Calculated properties

- Cs2HgSn3Se8 (P212121): r2SCAN, corrected for spin-orbit coupling formation energy -0.73 eV per atom
- hexagonal Mn3Ge (P63/mmc): PBE formation energy -0.08 eV per atom
- CaCl2-type calcium bromide: RPBE formation energy -2.02 eV per atom [observed: formation enthalpy = -161.3 kcal/mol]
- Pb7O4(BO3)Br3 (C2/c, #15): BEEF-vdW (remark: it relaxed far from the starting structure) formation energy -1.36 eV per atom